{"formula": "monoclinic Ca4Hf3TiO11", "sg": "Pm, no. 6", "xc": "r²SCAN", "E_f [eV per atom]": -3.41}